Formula	Space group	Case	Method	Remark	Phonon-limited resistivity at 300 K [μΩ cm]	lab value
Ru2Pt	R32	-	PBEsol	-	21.2	-
YRu2GeSi	I4mm	-	r2SCAN	-	17.8	-
Nb4C3	C2/m	-	PBEsol	-	20.5	-
SnAgLu	P6₃mc, hexagonal	-	PBEsol	-	22.6	-
Al₄Ni₃Ag	Cmmm, orthorhombic	-	r2SCAN	-	9.6	-
Al₄NiTi	Amm2, orthorhombic	-	PBEsol	-	25.0	-
GaCu₄Y	Cmmm, orthorhombic	-	r2SCAN	-	10.8	-
TaNi3Al2	P4/mmm	-	r2SCAN	-	13.3	-
Y₂BaS₃	P3̄m1, trigonal	-	PBEsol	-	24.1	-
VTi₃CN₃	R3m, rhombohedral	-	PBEsol	-	42.5	-
Zr₂CSb	R3̄m, rhombohedral	-	r2SCAN	-	38.2	-
W₂TiN₃	Cm, monoclinic	-	PBEsol	-	22.3	-
W₂VNb	F4̄3m, cubic	-	PBEsol	-	6.3	-
W₄TaHf	Cmmm, orthorhombic	-	PBEsol	-	7.2	-
V₂WB₆	P6/mmm, hexagonal	-	PBEsol	-	18.3	-
ZrHf₃C₄	I4/mmm, tetragonal	-	r2SCAN	-	15.1	-
Ru₃HfSc₂Si₃	Amm2, orthorhombic	-	r2SCAN	-	54.7	-
TaTiBa₂O₆	P4/mmm, tetragonal	-	r2SCAN	-	19.6	-
Nb2MoAl	Ama2	on the lattice of W2MoAl	PBEsol	doubtful	93.0	-
WNb	Cmmm, orthorhombic	-	PBEsol	-	4.4	-
AgCu₂	Fd3̄m, cubic	-	r2SCAN	-	4.2	-
ScRhPtPd	Pmmm	-	r2SCAN	-	17.1	-
Ga₅RhZr₃	P6̄2m, hexagonal	-	r2SCAN	-	50.3	-
Al₃CoTa₂	R3̄m, rhombohedral	at p = 2.5 GPa	r2SCAN	-	37.8	-
Ca2AlSi	Amm2	-	PBEsol	-	37.1	-
Ti4CuGaN2	P-6m2	-	r2SCAN	-	51.4	-
InHfSc₂C	P4/mmm, tetragonal	-	PBEsol	-	24.6	-
NiSi2P3	Imm2	-	PBEsol	-	33.2	-
Al (aluminum)	-	[001]–[110] shear strain: +3.38%	r2SCAN	-	2.1	unstrained Al (Fm-3m): resistivity 2.655 μΩ cm (293 K, 99.96% pure)
AlYC	Cmcm, orthorhombic	-	PBEsol	-	20.4	-
ZnPdAgMg	F4̄3m, cubic	-	PBEsol	-	5.6	-
WNbB	Cmcm, orthorhombic	-	r2SCAN	-	13.3	-